Calculations on an ordered monolayer of the carboxylic acid C12H24O2 (R-COOH → RCOO* + ½ H2, R = undecyl) on clean Ta(110) (2-molecule cell, 3.72 molecules/nm²) with r²SCAN+rVV10 on rev-vdW-DF2 geometries (remark: this kind of calculation missed its lab check; such changes were mostly too negative; a carboxylate has bent over, and binds through its carbon too) yield a work function change upon coating of -1.45 eV.

Calculations on the reaction CH3(g) + H* → CH4(g) (abstraction by a radical) at a surface Sn atom next to Ge on Ge(001)-(2×1)-H surface (2.56 nm² simulation cell) with RPBE//r²SCAN+rVV10 (remark: not checked against measurements) yield an energy of the separated products relative to the separated reactants of -2.04 eV, a reaction energy excluding product desorption (separated reactants to adsorbed products) of -1.92 eV and an energy of desorption of the gaseous product of -0.12 eV.

With DFT-r2SCAN, we obtain for He trapped at a vacancy in Pt (Fm-3m) (He next to 12 Pt) (remark: not checked against measurements; run without spin, though r2SCAN would give the crystal moments) a ZPE-uncorrected E_bind(He_i–vacancy) with attraction taken as positive of 3.78 eV and an interstitial He–vacancy binding energy including zero-point energy (positive = attractive) of 3.80 eV.

With HSE06 on r²SCAN geometries, we obtain for an O atom (bonded to 3 Ga; 3.83 Å from the defect) at an O vacancy with two H 2.7 and 4.2 Å away (charge +2; as one H on metal and a hydroxyl; the missing O was bonded to 3 Ga; the metals nearest to the vacant site are Ga at 2.0 Å, Ga at 2.1 Å, Ga at 2.4 Å, Ga at 2.8 Å and Ga at 3.4 Å) in amorphous gallium-zinc oxide (5:1 Ga:Zn) (remark: such values missed their lab check; a learned potential made the glass) a NQCC C_Q for ¹⁷O of 5.90 MHz.

Calculations on TaBr5 on Al-terminated Al3Ta(110) with a preadsorbed C2H5 density of 5.0 × 10¹⁴ cm⁻² (periodic surface cell of 1.4 square nanometres) with r²SCAN+rVV10//rev-vdW-DF2 (remark: the same calculation in rev-vdW-DF2 missed its lab check on clean surfaces) yield an adsorbate binding energy (negative = attractive) of -0.57 eV.

Calculations on Ag migration by the vacancy mechanism in RuTi (Pm-3m) (on Ru's site, paired with a vacancy of Ru) with DFT-r2SCAN (remark: not checked against measurements) yield a solute–vacancy binding energy (positive = attractive) of 0.10 eV.

With DFT-r2SCAN, we obtain for decohesion at a (111) layer of germanium atoms substituting for silicon in cubic silicon (Fd-3m) (7.8 Ge atoms/nm² (1 per primitive in-plane cell), charge-neutral supercell, cleaved between atomic layers 2.36 Å apart) a traction at a rigid opening displacement of 0.25 Å of 16.0 GPa, a traction at a rigid opening displacement of 0.45 Å of 20.2 GPa, a traction at a rigid opening displacement of 0.6 Å of 20.8 GPa, a traction at a rigid opening displacement of 0.65 Å of 20.8 GPa, a traction at a rigid opening displacement of 0.9 Å of 19.3 GPa and a traction at a rigid opening displacement of 1.4 Å of 12.5 GPa.

Calculations on an O atom (bonded to 1 In, 2 Ga and 1 Zn at 1.85 to 2.21 Å) in amorphous InGaZnO_x (In/Ga/Zn molar ratio 3/2/1) (quenched structure 6, no defects) with r²SCAN with semicore states (remark: such values missed their lab check; a learned potential made the glass) yield a NQCC C_Q for ¹⁷O of 2.71 MHz.

Calculations on Cl on O's site next to a vacancy of Cu in Cu2O (Pn-3m) (charge 0, atom: Cu with 1 O at 1.85 Å and 1 Cl at 2.15 Å, 2.1 Å from the defect) with r²SCAN ΔSCF (remark: such values missed their lab check, which had only other elements) yield a ΔEB(Cu 2p) relative to the perfect crystal of 0.48 eV, an initial-state Cu 2p binding-energy shift with respect to the pristine crystal of 0.23 eV and a final-state contribution to the Cu 2p core-level shift relative to the perfect crystal of 0.25 eV.

Calculations on the O–Sc complex (O_C–Sc_Si) in 4H-silicon carbide (4H polytype, charge 0, spin 1/2, on the hexagonal site of C and the quasi-cubic site of Si, about C1 symmetry, nucleus: Si with 4 C at 1.83 to 1.90 Å, 3.06 Å from the atom with the most spin) with r²SCAN on HSE06 geometries yield a spin density integrated over the atom's Voronoi cell of 0.009 electrons.

With DFT-HSE06, we obtain for the Ga–O complex (Ga_Al–O_N) in 2H-aluminum nitride (charge 0, spin 1/2, about Cs symmetry, nucleus: Al with 4 N at 1.87 to 1.90 Å, 6.27 Å from the atom with the most spin, mean of 2 alike) (remark: this charge is never the stable one) a ²⁷Al CQ of 2.21 MHz, an asymmetry parameter of the electric-field-gradient (EFG) tensor of 0.31, a spin density integrated over the atom's Voronoi cell of 0.002 electrons and a s-projected spin magnetization within the atom's PAW sphere of 0.001 electrons.

Calculations on an ordered monolayer of the sulfonic acid C12H26O3S (R-SO3H → RSO3* + ½ H2, R = dodecyl) on clean Cu(100) (2-molecule cell, 5.26 molecules/nm²) with optB88-vdW on rev-vdW-DF2 geometries (remark: this kind of calculation missed its lab check; such changes were mostly too negative; noisy by about 0.05 eV) yield a work function change upon coating of -0.55 eV.